First-principles data

cassiterite (SnO2), Ga_{Sn}–Ta_{Sn} center, charge +1, spin 1/2, about Cs symmetry, nucleus: Ta with 6 O at 1.90 to 2.06 Å, part of the defect, 4.83 Å from the atom with the most spin by PBEsol on HSE06 geometries (remark: transition-metal guests' couplings missed their lab check; the PAW potential made test molecules' isotropic parts too large; the isotropic part lacks core polarization) → isotropic ¹⁸¹Ta hyperfine coupling a -1.91 MHz